formula  case  functional  remark  intrinsic coercive field for forward switching, from the steepest slope of the energy path [MV/cm]  intrinsic coercive field for backward switching, from the steepest slope of the energy path [MV/cm]
wurtzite GaN with Sc on 41.7% of the cation sites  (0001) film at +1% biaxial strain, one quasi-random Ga28Sc20N48 cell, uniform polarization reversal through the layered hexagonal structure  DFT (LDA)  the same calculation in r2SCAN+rVV10 missed its lab check; real films switch at far lower fields  16.7  16.8
Pca2₁ HfO2 with 6.25% Ti on the cation sites  (111) film at 0% biaxial strain, one quasi-random Hf30Ti2O64 cell, uniform polarization reversal with oxygen crossing the cation planes, through Pbcm  DFT (LDA)  the same calculation in r2SCAN+rVV10 missed its lab check; real films switch at far lower fields  18.2  18.8
wurtzite Al0.67Sc0.33N doped with Ti (12.5% of cation sites), charge-compensated by cation vacancies (4.17% of cation sites)  stress-free, one quasi-random Al24Sc16Ti6N48 cell, uniform polarization reversal through the layered hexagonal structure  DFT (r2SCAN)  the same calculation in r2SCAN+rVV10 missed its lab check; real films switch at far lower fields  5.5  4.7
N-doped Pca2₁ HfO2 with N substituting on 6.25% of the anion sublattice and compensating O vacancies on 3.12% of O sites  stress-free, Hf32O58N4 cell, uniform polarization reversal with the polar and spacer layers swapping roles  r2SCAN+rVV10  this method missed its lab check; real films switch at far lower fields  9.1  7.5